ωB97M-V/C-PCM//B3LYP-D4 gives the aqueous Ge(OH)3-OGeH3 + H3PO4 reaction (Ge–O cleavage, GeO2 cluster model) (3 further explicit waters, etchant at 1 mol/L, associative path) (remark: this method missed its lab check) a ΔG of the reactant complex vs. separated reactants (25 °C) of 19.7 kJ/mol, a G(TS1) − G(separated reactants) for Ge–O formation at 25 °C of 24.6 kJ/mol, a free energy of intermediate 1 (adduct) at 25 °C with respect to the separated reactants of 12.5 kJ/mol, a free energy of the hydrogen-transfer transition state TS2 with respect to the isolated reactants at 25 °C of 20.8 kJ/mol, a Gibbs free energy of the second intermediate (adduct) relative to the separated reactants at 25 °C of 23.6 kJ/mol and a free energy at 25 °C of the third activated complex (cleavage of the Ge-O bond) with the separated reactants taken as zero of 29.5 kJ/mol.

DFT-r2SCAN gives cleavage along a (111) plane decorated with H interstitials in Cu (copper) in Fm-3m (4.52 H per nm² or 1 per 4 primitive cells of the plane, neutral cell, cut between atomic planes 2.06 Å apart) a rigid decohesion energy at an opening of 0.25 Å of 0.252 J m-2, a rigid decohesion energy at an opening of 0.45 Å of 0.625 J m-2, a rigid decohesion energy at an opening of 0.65 Å of 1.009 J m-2, a rigid decohesion energy at an opening of 0.9 Å of 1.429 J m-2, a rigid decohesion energy at an opening of 1.4 Å of 2.008 J m-2 and a rigid decohesion energy at an opening of 2.2 Å of 2.440 J m-2.